Computed values

amorphous tin zinc oxide (Sn:Zn = 1:1 in atomic ratio) with interstitial hydrogen, average over samples | DFT-HSE06 (remark: a learned potential made the glass; the activation energy is too high, to judge by measurements on In-Ga-Zn oxides) | percolation barrier for migration, referenced to the deepest site, charge +1: 1.27 eV
θ-alumina (C2/m), defect pair of Hf on the Al site and Mg on the Al site (Hf_Al–Mg_Al), charge +1, spin 1/2, on the Al site with 6 O at a mean 1.93 Å and the Al site with 6 O at a mean 1.93 Å, about C1 symmetry, nucleus: Al with 4 O at 1.73 to 1.83 Å, 1.83 Å from the atom with the most spin | DD-PBE0 on HSE06 geometries (remark: HSE06, which gave the structure, may spread the hole too far) | ²⁷Al C_Q: 10.6 MHz | N↑ − N↓ in the atom's Voronoi cell: -0.003 electrons